Task: estimate the r2SCAN+D3(BJ) result for F8 K1 P2 Rb1 in C2.
Answer: mean electronic relative permittivity 2.045 and long-wavelength refractive index (mean over directions) 1.430

Task: estimate the GAM result for caesium arsenate in P6$_{3}$.
Answer: mean electronic relative permittivity 2.489, long-wavelength refractive index (mean over directions) 1.577 and birefringence (extraordinary less ordinary index) 0.009

Task: estimate the r2SCAN result for O12 Pb5 Sn3 in P1 (remark: doubtful).
Answer: mean electronic relative permittivity 6.283 and long-wavelength refractive index (mean over directions) 2.507

Q: What does HLE16 give for silver aluminum ditelluride in I$\bar{4}$2d (+0.8% axial strain in the [110] direction)?
A: The mean electronic relative permittivity is 6.174 and the long-wavelength refractive index (mean over directions) is 2.485.